DFT results

## LiCNS (space group No. 186), O at the N position (ON), 12.5% O-doped
GGA-PBEsol results
computed widest gap near the Fermi level: 3.505 eV
computed gap between filled and empty levels: 0.000 eV